{"formula": "VWNi8", "sg": "Pmmm", "case": "1 + 1 superlattice", "xc": "r²SCAN", "average distance from W to its 12 nearest neighbors [Å]": 2.551}
{"formula": "RuWCo2", "sg": "Pmm2", "case": "1 + 1 superlattice", "xc": "GGA-PBEsol", "average distance from W to its 12 nearest neighbors [Å]": 2.596}
{"formula": "VWIr4", "sg": "P2/m", "case": "1 + 1 superlattice", "xc": "r²SCAN", "average distance from W to its 12 nearest neighbors [Å]": 2.734, "average distance from V to its 12 nearest neighbors [Å]": 2.693}